First-principles data

1. Rn [P63/mmc]: HSE06+D3 CBM effective mass 0.37 m₀
2. Bi1 Ge1 Te3 [R-3]: r2SCAN+D3(BJ) CBM effective mass 0.12 m₀
3. Ba2Al2O5 [P4/mmm]: DFT-LDA CBM effective mass 0.62 m₀
4. n-butane (C4H10), biaxially strained by -3.6% in the (001) plane, cell otherwise fixed: SCC-DFTB+LJ (tight binding) CBM effective mass 1.11 m₀
5. CsSrBiBr6 [P-31c], on the lattice of CsCaBiBr6: HSE06 hybrid DFT CBM effective mass 2.08 m₀
6. C6H8O4 [P1], ε_biax = +3.6% in the (010) plane: r2SCAN+D3(BJ) (remark: doubtful) CBM effective mass 3.14 m₀
7. Ba1 Ni1 O8 Se2 [R-3]: LAK CBM effective mass 0.51 m₀
8. HfO2 [P42/nmc], +1.6% uniaxial strain along [110]: r2SCAN meta-GGA (remark: doubtful: the result may have an error that comes from the set-up or the analysis) CBM effective mass 0.85 m₀
9. Sn2S3Se [C2/m]: rev-vdW-DF2 (remark: doubtful) CBM effective mass 0.36 m₀
10. Be1 Hg2 Se1 Te2 [Imm2]: r2SCAN meta-GGA CBM effective mass 0.05 m₀
11. ZrSn2S4Se2 [Cm], +2.4% uniaxial strain along [010], other dimensions held: LAK CBM effective mass 0.82 m₀
12. Ba1 P1 [P-6m2]: DFT (PBEsol) (remark: doubtful) CBM effective mass 1.00 m₀
13. tin(IV) hydride [I-43m]: DFT-LDA (remark: doubtful) CBM effective mass 0.99 m₀
14. Ag6 As1 P1 S6 [R3]: vdW-DF2 CBM effective mass 0.53 m₀
15. Sr3Sc2O6 [I4/mmm], +2.25% shear strain between [100] and [001]: optB88-vdW CBM effective mass 1.36 m₀
16. C6H9N3S2 [P21], -3% biaxial strain in the (001) plane: DFT-LDA CBM effective mass 2.18 m₀
17. Mg3 S2 Te1 [Immm]: TPSS (remark: doubtful) CBM effective mass 0.31 m₀
18. Si2CN4 [Aea2], -4.5% biaxial strain in the (010) plane, other dimensions held: GLLB-SC CBM effective mass 0.83 m₀
19. C4H7BrINTe2 [Cc]: DFT (PBEsol) CBM effective mass 1.92 m₀
20. Rb3TaS4 [I-43m]: optB86b-vdW CBM effective mass 0.90 m₀
21. ZrTiS6 [P-1]: rVV10 CBM effective mass 0.95 m₀
22. In2Al5P3As4 [R3m], at 2 GPa: r2SCAN meta-GGA CBM effective mass 0.33 m₀
23. tungsten(IV) sulfide [P-6m2], pressure: 3 GPa: GFN1-xTB (tight binding) (remark: doubtful: it relaxed to a cell whose proportions differ from the given one's by over 8%) CBM effective mass 0.83 m₀
24. Bi1 Li3 O4 [I4/mmm]: r2SCAN meta-GGA CBM effective mass 0.69 m₀
25. Br [Pbcm]: SCAN+rVV10 (remark: doubtful) CBM effective mass 1.35 m₀
26. W3MoO12 [Pmm2], +0.5% biaxial strain in the (010) plane: r2SCAN meta-GGA (remark: doubtful) CBM effective mass 0.27 m₀
27. cinnabar (HgS) [P3221], at 2 GPa: TPSS CBM effective mass 0.64 m₀; vs lab value: HgS (zinc blende, F-43m) at ambient pressure: electron mass = 0.05 m_e
28. Mg1 S1 Se4 Zn4 [R3m], ε_biax = +0.75% in the (10-10) plane: DFT (PBEsol) CBM effective mass 0.12 m₀
29. Ni1 Os2 Pd1 Sn4 Ta4 [I-4], ε_biax = +3% in the (001) plane: DFT (PBEsol) (remark: doubtful) CBM effective mass 0.75 m₀
30. Ba1 Pb2 Te3 [P-3m1]: HLE17 CBM effective mass 0.34 m₀
31. C34H54Se2 [P-1]: r2SCAN+D3(BJ) (remark: doubtful: the cell isn't fully relaxed) CBM effective mass 6.61 m₀
32. C2H6Zn [P21/c], pressure: 2 GPa: r2SCAN+D4 CBM effective mass 0.93 m₀